| Formula | Space group | System | Theory | Result | experiment |
|---|---|---|---|---|---|
| PdCu2Bi | C2/m | - | r²SCAN+rVV10 | volume 17 Å^3/atom | - |
| FeCo2 | I4/mmm | - | DFT-r2SCAN | maximum atomic magnetic moment μ_max 2.99 μB; μ0M 2.26 T; modulus of the electron spin polarization P(EF) 58 %; FM stabilisation energy against the most favourable competing order 239 meV per magnetic atom | - |
| SrB2O3(OH)2 | P31m | - | r²SCAN+rVV10 | theoretical density 3.93 g/cm^3; decomposition energy ΔEd (compound minus competing phases) 198 meV per atom; cohesive energy Ec 5.57 eV atom⁻¹ | - |
| Mn4OsIrPd4 | Amm2 | - | DFT-r2SCAN | theoretical density 11.94 g/cm^3; decomposition energy ΔEd (compound minus competing phases) 283 meV per atom; cohesive energy Ec 4.63 eV atom⁻¹; Fermi-level density of states 0.62 per eV per atom | - |
| orthorhombic LaTiO3 | Pnma | double counting: following, kelvin: 600 | r²SCAN+DMFT at 600 K, paramagnetic | max. long-lived local moment mz (DMFT, PM phase) 0.89 μB | - |
| ScMnInBi3 | P63mc | - | r²SCAN+rVV10 | volume 27 Å^3/atom | - |
| GeS2 | P1 | - | DFT-HSE06 | calculated minimum direct band gap 3.99 eV; theoretical density 1.79 g/cm^3 | GeS2 (orthorhombic, Fdd2): density 3.01 g/cm³ |
| ThZrSe2S2 | P21/m | - | r²SCAN+rVV10 | theoretical density 5.76 g/cm^3; cohesive energy Ec 5.79 eV atom⁻¹ | - |